Simulation summary

* low-density amorphous structure of InGaZnO4 at 5.53 grams per cubic centimetre, In atom (bonded to 5 O; 3.87 Å from the defect) at interstitial H (charge -1; as H on metal; nearest metals Zn at 1.7 Å, In at 1.9 Å, Zn at 2.9 Å, In at 2.9 Å and In at 3.4 Å): HSE06 on r²SCAN geometries (remark: such values missed their lab check, which had only other elements; a learned potential made the glass; usually not the lowest form at this charge) quadrupole coupling constant C_Q of ¹¹⁵In 294 MHz